Computed values

[vdW-DF3-opt2] trigonal Ge2Sb2Te5: magnetic moment per atom = 0.00 Bohr magnetons per atom